Crystal & System & Method & Remark & Initial-state Hf 4f BE shift vs. pristine bulk (one atom, 3.7 Å from defect center) [eV] & Initial-state Hf 4f BE shift vs. pristine bulk (one atom, 4.3 Å from defect center) [eV] \\
\hline
zircon-type HfSiO$_{4}$ & La–P defect pair (La$_\text{Hf}$–P$_\text{Si}$), defect charge of -2 & r2SCAN & such values missed their lab check, which had only other elements & -0.99 & -1.17 \\